Computed values

r2SCAN with HSE06 band edges gives the Co$_\text{i}$ defect in beta-moly disilicide (space group No. 180) (remark: a lower state may be missing; this method missed its lab check) a highest stable charge of 0.00 e and a lowest stable charge of -1 e.
DD-RSH-CAM gives the C$_\text{Sn}$ defect in rutile tin(IV) oxide (space group No. 136) (remark: a further charge may be stable) a highest stable charge of 1 e and a lowest stable charge of 0.00 e.